Simulation summary

reaction Al(hfac)(CH3)* → Al(CH3)* + hfac* on Al/Cu-terminated θ-CuAl2(101), hfac: hexafluoroacetylacetonate; harmonic transition-state theory on RPBE//rev-vdW-DF2 (remark: the surface itself rearranges; the saddle has no imaginary mode on a rigid slab); log10(k_rev/s⁻¹) at 300 °C, per site at unit coverages 12.0
amorphous In-Ga-Zn oxide (In:Ga:Zn = 2:3:1), In atom (neighbours O at 2.10, 2.10, 2.13 and 2.17 Å; nearest metal In at 3.25 Å; 2.25 Å from the defect) with the most spin in its sphere at an O vacancy holding one H (charge 0; as H on metal; the missing O was bonded to 2 In and 2 Ga; nearest metals Ga at 2.0 Å, In at 2.1 Å, Ga at 2.2 Å, In at 2.2 Å and Zn at 3.4 Å); r²SCAN (remark: not checked against measurements; a learned potential made the glass; it may ionize in a larger cell; this method's Ga and In couplings were 30 to 70% too small in two measured radicals; the isotropic part lacks core polarization; this form is never the stable one in HSE06); isotropic part of the ¹¹⁵In hyperfine tensor 3766 MHz; principal hyperfine parameter Aii of ¹¹⁵In (smallest in magnitude) 3695 MHz; second-strongest principal hyperfine coupling to the indium-115 nucleus 3700 MHz; largest-magnitude principal value of the ¹¹⁵In hyperfine tensor 3903 MHz
α-quartz SiO2, germanium-aluminum pair (GeSi–AlSi), net spin 1 μB at charge 0 and 0 μB at charge -1; HISS (remark: such values missed their lab check); vertical emission energy for radiative electron capture at charge state 0 5.33 eV; vertical photoionization energy for electron emission from charge state -1 8.28 eV; photon energy of vertical emission on hole capture at charge -1, if radiative 0.69 eV; vertical valence-band-to-defect transition energy, initial charge 0 3.65 eV
amorphous-phase SnO2, reaction Sn-O + H2O → Sn-OH + H-O of one molecule with one Sn-O bond, at one 2.04 Å bond picked as typical, with the attacked Sn bonded to 7 O, and the leaving O to 3 Sn at angles of 109° and 133° to the bond, with the molecule beside it, before it reacts; r²SCAN+rVV10 (remark: a learned potential made the glass; other bonds change too); Bader effective charge of the Sn being attacked 2.54 e; Bader effective charge of the departing O atom -1.25 e; Bader effective charge of the O atom originating from the molecule -1.36 e; transferred-H Bader charge 0.66 e
NO adsorbed on Rh(111) precovered with 1.9 (Cp) per nm², 1.57 nm² cell; rev-vdW-DF2 (remark: this method missed its lab check on clean surfaces); binding energy to the surface (negative if bound) -2.80 eV
Ge(111) surface with each topmost Ge atom bonded to one H atom, etch step (*Ge)SiF3 → *GeF + SiF2(g) (SiF2 leaving), 1.25 nm² cell; HSE06-D3(BJ)//r²SCAN+rVV10 with a ωB97M-V cluster correction (remark: not checked against measurements); E(adsorbed products) − E(reactants), before desorption 2.44 eV
a-InGaZnO4 (cooling rate 3 K/ps), O atom (bonded to 2 In and 1 Ga; 2.90 Å from the defect) at an O vacancy holding two H (charge +2; as one H on metal and a hydroxyl; the missing O was bonded to 2 In and 2 Zn; nearest metals In at 2.1 Å, In at 2.1 Å, Zn at 2.2 Å, Zn at 2.5 Å and Ga at 3.4 Å); r²SCAN (remark: such values missed their lab check; a learned potential made the glass); ¹⁷O quadrupole coupling C_Q (eQV_zz/h) 5.11 MHz; electric-field-gradient (EFG) asymmetry η 0.10
cleavage of Si2Cl6* into SiCl2SiCl3* + Cl* on a NiSi2(111) slab terminated by Si and pre-covered by 5.2 CH2CHCH2 per nm², 1.15 nm² cell; r²SCAN+rVV10//rev-vdW-DF2 (remark: the same calculation in rev-vdW-DF2 missed its lab check on clean surfaces' barriers; the layer has a lower arrangement that the search missed; the surface itself rearranges; the search may have missed a lower arrangement of the layer; the barrier may be too low, as DFT didn't follow the whole path); energy of the activated complex relative to the reactant in the gas phase 1.78 eV